YTe in P4/nmm, tetragonal, in the ScTe lattice by DFT-HSE06 → calculated electronic band gap 0.0 eV; vs experiment: unstrained YTe (Fm-3m): band gap 0 eV (a metal, no gap)
CsCuC2 in P42/mmc, tetragonal, +0.75% [110] uniaxial strain by PBEsol+D3 → calculated electronic band gap 1.6 eV